DFT results

FeCoPtNi (space group Pmmm, orthorhombic); PBEsol (remark: doubtful: it includes the strain energy of another functional's geometry); formation energy -0.12 eV per atom